First-principles data

Ir4Sb4Te3S [R3] by HSEsol (remark: doubtful: it includes the strain energy of another functional's geometry) → mixing energy relative to IrSbTe and IrSbS in the P213 structure 52.35 meV atom⁻¹